DFT results

According to PET-OMAD-S (machine-learned potential), a neutral v_C center in CNSc₄Se₂ (P2/m) (32-atom cell, μi = μi(pure element)) has an energy of formation of 2.1 eV.
At the LDA level, a neutral O interstitial in VGe2 (I4/mmm) (27-atom cell, V-rich) (remark: doubtful: it includes the strain energy of another functional's geometry) shows an energy of formation of 1.0 eV.
According to r2SCAN+SOC, a neutral v_Au center in Au₂PtZn (P4/mmm) (32-atom cell, μi = μi(pure element)) has an energy of formation of 0.8 eV.
At the r2SCAN+SOC level, a neutral v_Zn center in Hf₅Ru₄Zn (P4/mmm) (40-atom cell, μi = μi(pure element)) (remark: doubtful: it includes the strain energy of another functional's geometry) shows an energy of formation of 1.7 eV.
According to PBEsol, a neutral Se vacancy (site 5 of 8) in Pb4Cd3SnSe8 (Pm) (32-atom cell, from the pure elements) has an energy of formation of 1.8 eV.
According to r2SCAN, a neutral v_O center (site 3 of 4) in LiO₈W₂Yb (P2/c) (48-atom cell, μi = μi(pure element)) (remark: doubtful: it includes the strain energy of another functional's geometry) has an energy of formation of 8.0 eV.
At the PBEsol level, a neutral O vacancy in Y3ZrO (Pm-3m) (40-atom cell, from the pure elements) shows an energy of formation of 6.2 eV.
According to SevenNet-0 (machine-learned potential), a neutral v_Tl center in Pr₃Tl (Pm3̄m) (Tl-rich limit, 32-atom supercell) has an energy of formation of 1.6 eV.
At the r2SCAN level, a neutral Bᵢ center in AgMg₂Y (Cmcm) (32-atom cell, μi = μi(pure element)) shows an energy of formation of 1.0 eV.
At the r2SCAN level, a neutral v_Se center (site 2 of 3) in CSe₅Y₆ (C2/m) (36-atom cell, μi = μi(pure element)) shows an energy of formation of 4.5 eV.
According to HSE06+D3(BJ), a neutral v_Se center (site 4 of 4) in Hf₂Se₈SnZr (P2/m) (24-atom cell, μi = μi(pure element)) (remark: doubtful: it includes the strain energy of another functional's geometry) has an energy of formation of 4.5 eV.
According to r2SCAN, a neutral v_Mo center (site 3 of 3) in Mo₃Se₆TaTe₂ (P1) (24-atom cell, μi = μi(pure element)) (remark: doubtful: it includes the strain energy of another functional's geometry) has an energy of formation of 4.1 eV.
At the PET-OMat-S (machine-learned potential) level, a neutral Si vacancy (site 1 of 2) in Ge2Si (P21) (24-atom cell, Si-rich) shows an energy of formation of 1.7 eV.
At the LDA level, a neutral v_W center (site 1 of 2) in N₅Ti₂W₃ (P6̄m2) (40-atom cell, μi = μi(pure element)) (remark: doubtful: it includes the strain energy of another functional's geometry) shows an energy of formation of 3.4 eV.
At the PBEsol level, a neutral v_Sb center (7-fold site) in Ba₇OSb₄ (C2/m) (36-atom cell, μi = μi(pure element)) (remark: doubtful) shows an energy of formation of 3.0 eV.
At the PBEsol level, a neutral v_Se center (next to 6 Mg) in Mg₂Pb₅S₅Se₂ (Cm) (42-atom cell, μi = μi(pure element)) (remark: doubtful: it relaxed to a cell whose proportions differ from the given one's by over 8%) shows an energy of formation of 3.0 eV.
According to rSCAN, a neutral v_Li center in double perovskite AlH₆K₂Li (40-atom cell, μi = μi(pure element)) (remark: doubtful: it includes the strain energy of another functional's geometry) has an energy of formation of 3.0 eV.
At the MACE-MPA-0 (machine-learned potential) level, a neutral v_S center (next to 3 Hf) in HfS₂SnTe₂ (P3m1) (24-atom cell, μi = μi(pure element)) (remark: doubtful: it includes the strain energy of another functional's geometry) shows an energy of formation of 3.7 eV.
According to rSCAN, a neutral Se vacancy (site 1 of 3) in Zn2SSe (Cm) (36-atom cell, from the pure elements) (remark: doubtful: it includes the strain energy of another functional's geometry) has an energy of formation of 4.0 eV.
At the r2SCAN+SOC level, a neutral Cᵢ center in Mo₂N₆V₃Zr (P3m1) (48-atom cell, μi = μi(pure element)) (remark: doubtful: it includes the strain energy of another functional's geometry) shows an energy of formation of 4.7 eV.
At the PBEsol level, a neutral Ga-on-Ru antisite in SrRuIrGa2 (I-4m2) (25-atom cell, from the pure elements) shows an energy of formation of -0.7 eV.
At the LDA level, a neutral v_Au center in Al₂AuTi (P4/mmm) (32-atom cell, μi = μi(pure element)) (remark: doubtful: it includes the strain energy of another functional's geometry) shows an energy of formation of 2.8 eV.
At the HSE06 level, a neutral Mo_Ti center in CuMoTi₂ (Fm3̄m) (32-atom cell, μi = μi(pure element)) (remark: doubtful: it includes the strain energy of another functional's geometry) shows an energy of formation of 0.8 eV.
At the SevenNet-l3i5 (machine-learned potential) level, a neutral v_Zr center (site 2 of 3) in NO₃Zr₈ (C2/m) (36-atom cell, μi = μi(pure element)) shows an energy of formation of 1.3 eV.